Simulation summary

Within MGGAC, K2AuH5 [I4mm] (remark: doubtful) is found to have a directional harmonic mean hole mass ⟨1/mh*⟩⁻¹ of 1.981 mₑ. Within r2SCAN meta-GGA, Na2CaHfTe4 [P2/m] is found to have a directional harmonic mean hole mass ⟨1/mh*⟩⁻¹ of 0.333 mₑ. Within DFT-LDA, Ba2AuAs [No. 166] (remark: doubtful) is found to have a directional harmonic mean hole mass ⟨1/mh*⟩⁻¹ of 0.588 mₑ. Within r2SCAN meta-GGA, Mg2Be4SeS5 [No. 1] is found to have a directional harmonic mean hole mass ⟨1/mh*⟩⁻¹ of 0.613 mₑ, a largest normal-mode wavenumber at the simulation cell's Brillouin-zone center of 559.8 cm⁻¹ and a ΔH_mix relative to MgBe2Se3 (Cc) and MgBe2S3 (Cc) of 3.578 meV/atom. Within r2SCAN meta-GGA, RbBa2SbO [No. 123] is found to have a directional harmonic mean hole mass ⟨1/mh*⟩⁻¹ of 0.269 mₑ. Within r2SCAN meta-GGA, CsMg2Cd2P3 [No. 99] is found to have a directional harmonic mean hole mass ⟨1/mh*⟩⁻¹ of 0.649 mₑ. AgAuAl2Se4 [No. 82] was studied in SCAN+rVV10, where its directional harmonic mean hole mass ⟨1/mh*⟩⁻¹ equals 0.387 mₑ. Mg2CdZn2Te5 [No. 160] was studied in MS0, where its directional harmonic mean hole mass ⟨1/mh*⟩⁻¹ equals 0.341 mₑ. Within MS1, Cs2PdH6 [No. 225] is found to have a directional harmonic mean hole mass ⟨1/mh*⟩⁻¹ of 2.317 mₑ. KTlS [No. 156] was studied in DFT-LDA, where its directional harmonic mean hole mass ⟨1/mh*⟩⁻¹ equals 0.909 mₑ. ScGe2NbO8 [No. 119] was studied in DFT-LDA, where its directional harmonic mean hole mass ⟨1/mh*⟩⁻¹ equals 2.576 mₑ. Na3NbS2Se2 [Fmm2] was studied in OFR2, where its directional harmonic mean hole mass ⟨1/mh*⟩⁻¹ equals 0.757 mₑ. Within r2SCAN meta-GGA, GaPSSe3 [No. 1] is found to have a directional harmonic mean hole mass ⟨1/mh*⟩⁻¹ of 0.725 mₑ. MgSc2O4 [No. 63] was studied in GGA-PBEsol (remark: doubtful), where its directional harmonic mean hole mass ⟨1/mh*⟩⁻¹ equals 1.047 mₑ. Within GGA-PBEsol, CsNaHgTe2 [No. 119] is found to have a directional harmonic mean hole mass ⟨1/mh*⟩⁻¹ of 0.132 mₑ, a GH of 10.32 GPa, a Young's modulus E in the Hill approximation of 26.15 GPa, an elastic stiffness c11 of 38.61 GPa and an elastic stiffness c12 of 10.39 GPa. Within GGA-PBEsol, SrB2HfO6 [No. 167] is found to have a directional harmonic mean hole mass ⟨1/mh*⟩⁻¹ of 2.188 mₑ, a GH of 41.34 GPa, a Young's modulus E in the Hill approximation of 110.2 GPa, an elastic stiffness c11 of 229.8 GPa and an elastic stiffness c12 of 79.66 GPa.